Calculated properties

[DFT-r2SCAN] marcasite-type RuAs₂: ε_inf = 19.77, lowest optic-mode frequency ω_opt,min = 134 1/cm, highest Γ-point phonon frequency including LO–TO splitting = 311 1/cm, largest principal refractive index = 4.81, average Ru BEC = -6.01 e
[DFT-r2SCAN] HoScO3 (Pnma): ε_inf = 4.35, lowest optic-mode frequency ω_opt,min = 78 1/cm, highest Γ-point phonon frequency including LO–TO splitting = 705 1/cm, largest principal refractive index = 2.10, largest principal value of Z*(Sc) = 4.16 e
[DFT-r2SCAN] Cu₃TlS₂ (C2/m, monoclinic): ε_inf = 11.52, minimum optical phonon frequency at q = 0 = -19 1/cm, highest Γ-point phonon frequency including LO–TO splitting = 328 1/cm
[DFT-r2SCAN] MgF2 (Pbcn): ε_inf = 1.97, lowest optic-mode frequency ω_opt,min = 149 1/cm, highest Γ-point phonon frequency including LO–TO splitting = 625 1/cm, dielectric factor 1/ε∞ − 1/ε0 in the Fröhlich coupling = 0.324 [expt.: MgF2 (rutile, P42/mnm): electronic permittivity = 1.91]
[DFT-r2SCAN] alpha-AlCaF₅: ε_inf = 1.96
[DFT-r2SCAN] Nb₃ScO₆ (P6₃22, hexagonal): ε_inf = 9.30, lowest optic-mode frequency ω_opt,min = 85 1/cm, highest Γ-point phonon frequency including LO–TO splitting = 718 1/cm, largest principal refractive index = 3.38, largest principal value of Z*(Sc) = 7.22 e
[DFT-r2SCAN] Bi₃LaS₆ (Pmn2₁, orthorhombic): ε_inf = 10.54
[DFT-r2SCAN] WMoO6 (Pc): ε_inf = 5.43, minimum optical phonon frequency at q = 0 = 64 1/cm, highest Γ-point phonon frequency including LO–TO splitting = 1047 1/cm, largest principal value of Z*(Mo) = 9.30 e, largest principal refractive index = 2.49
[DFT-r2SCAN] Na₂O₂ (Immm, orthorhombic): ε_inf = 2.28
[DFT-r2SCAN] AlAgNa₂P₂ (Ibam, orthorhombic): ε_inf = 7.57, minimum optical phonon frequency at q = 0 = 63 1/cm, highest Γ-point phonon frequency including LO–TO splitting = 424 1/cm
[DFT-r2SCAN] CaSO₄ (I4₁/amd, tetragonal): ε_inf = 2.63, minimum optical phonon frequency at q = 0 = 86 1/cm, highest Γ-point phonon frequency including LO–TO splitting = 1255 1/cm [expt.: CaSO4 (anhydrite, Cmcm): electronic permittivity = 2.5 (polycrystal, at optical frequencies)]
[DFT-r2SCAN] V₅K₃O₁₄ (P31m, trigonal): ε_inf = 4.10, lowest optic-mode frequency ω_opt,min = 66 1/cm, highest Γ-point phonon frequency including LO–TO splitting = 1056 1/cm, dielectric factor 1/ε∞ − 1/ε0 in the Fröhlich coupling = 0.187
[DFT-r2SCAN] TiPdCa₂O₆ (P2₁/c, monoclinic): ε_inf = 8.79, minimum optical phonon frequency at q = 0 = 42 1/cm, highest Γ-point phonon frequency including LO–TO splitting = 777 1/cm, mean infrared-active phonon frequency = 45 1/cm
[DFT-r2SCAN] Cs6HTe2F (Fm-3m): ε_inf = 3.82
[DFT-r2SCAN] GeSb₂Se₃S (R3m, rhombohedral): ε_inf = 23.57
[DFT-r2SCAN] HBO₂ (Cc, monoclinic): ε_inf = 2.69, minimum optical phonon frequency at q = 0 = 204 1/cm, highest Γ-point phonon frequency including LO–TO splitting = 3336 1/cm
[DFT-r2SCAN] V₂AlCoO₈ (Cm, monoclinic): ε_inf = 6.88, minimum optical phonon frequency at q = 0 = 141 1/cm, highest Γ-point phonon frequency including LO–TO splitting = 1050 1/cm, ω_min of the polar optical modes = 141 1/cm, Δn(0) = 2.68
[DFT-r2SCAN] SnZrO₄ (Pnc2, orthorhombic): ε_inf = 4.42, minimum optical phonon frequency at q = 0 = 128 1/cm, highest Γ-point phonon frequency including LO–TO splitting = 770 1/cm, mean infrared-active phonon frequency = 237 1/cm
[DFT-r2SCAN] VSbO₅ (Cmcm, orthorhombic): ε_inf = 3.54, minimum optical phonon frequency at q = 0 = -125 1/cm, highest Γ-point phonon frequency including LO–TO splitting = 1045 1/cm
[DFT-PBEsol] rock-salt BaO (Fm-3m): ε_inf = 4.28, minimum optical phonon frequency at q = 0 = 77 1/cm, highest Γ-point phonon frequency including LO–TO splitting = 394 1/cm, mean infrared-active phonon frequency = 77 1/cm [expt.: electronic permittivity = 3.83 (rocksalt)]
[DFT-r2SCAN] CdBiSe₂Cl (C2/m, monoclinic): ε_inf = 8.42
[DFT-r2SCAN] Ga₂SrSb₂O₇ (R32, rhombohedral): ε_inf = 3.44, minimum optical phonon frequency at q = 0 = 36 1/cm, highest Γ-point phonon frequency including LO–TO splitting = 909 1/cm
[DFT-r2SCAN] Cd(SCN)2 (C2/m): ε_inf = 3.43
[DFT-r2SCAN] KBrO₃ (R3m, rhombohedral): ε_inf = 2.76, minimum optical phonon frequency at q = 0 = 98 1/cm, highest Γ-point phonon frequency including LO–TO splitting = 840 1/cm, mean infrared-active phonon frequency = 120 1/cm
[DFT-r2SCAN] LuTeI (P3m1, trigonal): ε_inf = 5.86
[DFT-r2SCAN] B2O3 (Fdd2): ε_inf = 2.44, minimum optical phonon frequency at q = 0 = 53 1/cm, highest Γ-point phonon frequency including LO–TO splitting = 1623 1/cm, mean infrared-active phonon frequency = 313 1/cm
[DFT-r2SCAN] OsSbP (Pmn2₁, orthorhombic): ε_inf = 18.41, minimum optical phonon frequency at q = 0 = 104 1/cm, highest Γ-point phonon frequency including LO–TO splitting = 463 1/cm
[DFT-r2SCAN] NbP₃O₁₀ (P2₁, monoclinic): ε_inf = 2.70, minimum optical phonon frequency at q = 0 = 44 1/cm, highest Γ-point phonon frequency including LO–TO splitting = 1375 1/cm
[DFT-r2SCAN] scheelite-type NaTcO4 (I41/a): ε_inf = 3.05, lowest optic-mode frequency ω_opt,min = 100 1/cm, highest Γ-point phonon frequency including LO–TO splitting = 966 1/cm, Na vibrational wavenumber (in phase with its own images) = 142 1/cm
[DFT-r2SCAN] WRb₂O₄ (C2/m, monoclinic): ε_inf = 2.54, minimum optical phonon frequency at q = 0 = 38 1/cm, highest Γ-point phonon frequency including LO–TO splitting = 938 1/cm, mean infrared-active phonon frequency = 79 1/cm
[DFT-r2SCAN] AsPO₄ (Cc, monoclinic): ε_inf = 3.23, minimum optical phonon frequency at q = 0 = 50 1/cm, highest Γ-point phonon frequency including LO–TO splitting = 1260 1/cm
[DFT-r2SCAN] YB₃O₆ (Ibam, orthorhombic): ε_inf = 3.07